Computed values

Mg$_2$Pt$_4$Ga$_3$ intermetallic [Cmce, #64] was studied in r²SCAN, where its resistivity times mean free path along worst axis equals 23.5 ×10⁻¹⁶ Ω m².

Within r2SCAN+rVV10, the potassium tantalum telluride KTa$_2$Te$_4$ [C2/m, #12] is found to have a volume of 29.5 Å³/atom.